Simulation summary

The (11-20) surface of cadmium mercury selenide (CdHgSe₂) (space group P3m1) (8.8 Å film) was studied in r²SCAN+D4, where its calculated energy band gap equals 1.35 eV.

the (100) TaVNbWO₈ surface (space group Imm2) (10.0 Å film) was studied in DFT (PBEsol), where its average nearest-neighbour interatomic distance equals 1.902 angstrom, its film thickness (nucleus to nucleus) equals 9.258 angstrom and its minimum distance between any two atoms equals 1.737 angstrom.

A 2D sheet of hafnium sulfide (HfS₂) was studied in DFT (PBE), where its CBM depth below vacuum equals 5.11 eV.

Within DFT-LDA, Ge₃Sb₂Se₂STe₃ (space group Cm) is found to have a calculated energy band gap of 0.37 eV.

Br substituting for S (next to 3 Ti) in TiSnS4 (space group P-3m1) (under -1.2% of biaxial strain in the (0001) plane, 1 in 16) was studied in r²SCANh, where its calculated widest band gap in the vicinity of the Fermi level equals 0.796 eV and its calculated HOMO-LUMO energy gap ΔE_HL equals 0.000 eV.

Cd_Ag (site 2 of 4) in silver aluminum telluride (AgAlTe₂) (space group Pm) (1 in 8) was studied in DFT (r2SCAN) (remark: doubtful: it includes the strain energy of another functional's geometry), where its substitution energy E_sub equals -0.59 eV.

A neutral Pd vacancy in Pd (space group Fm-3m) (27-atom cell) was studied in RPBE (remark: doubtful), where its density of states within about 0.4 eV of the Fermi energy equals 1.591 states/eV per atom.

Al₂PAs (space group R3m) was studied in DFT (PBE), where its lowest optical-branch frequency at the BZ center (negative for an imaginary mode) equals 64.16 1/cm.

Within DFT (r2SCAN), the (010) Tl₃AsSe₂S surface (space group Cm) (14.4 Å film) is found to have a surface energy of 0.23 J/m2.

Within MACE-MPA-0+D3(BJ) (machine-learned potential), the (110) surface of aluminum nitride (AlN) (space group F-43m) (9.3 Å film) is found to have a surface energy of 2.65 J/m2.

Within revTPSS, a neutral W vacancy in TaWMoN3 (space group P3m1) (24-atom cell, from the pure elements) (remark: doubtful: it includes the strain energy of another functional's geometry) is found to have a ΔE_f of -1.12 eV.

In experiments on Al2O3 (corundum, R-3c), the shear modulus is 163 GPa (polycrystal, 298 K). In experiments on Al2O3 (phase not stated), the Young's modulus is 390 GPa (filament). Within PET-OMAD-S (machine-learned potential), theta-Al₂O₃ is found to have a Voigt–Reuss–Hill shear modulus of 103.0 GPa and a Young's modulus (Voigt–Reuss–Hill average) of 260.9 GPa.

The (100) surface of tantalum phosphide (TaP₂) (space group C2/m) (3.9 Å film) was studied in DFT-LDA, where its work function φ equals 4.23 eV.

the (11-20) NbSiC₂ surface (space group P6₃mc) (4.8 Å film) was studied in DFT (PBE), where its work function φ equals 4.06 eV.

Neutral Vac_Ge (next to 1 C) in Ge₃Si₃C₂ (space group P3m1) (32-atom cell, from the pure elements) was studied in DFT (PBEsol), where its ΔE_f equals -0.92 eV.

A neutral Zn interstitial in CdZnO2 (space group Cm) (under +3% of biaxial strain in the (10-10) plane (on the ordered crystal's own axes), 36-atom cell) was studied in DFT-LDA, where its calculated HOMO-LUMO energy gap ΔE_HL equals 0.000 eV.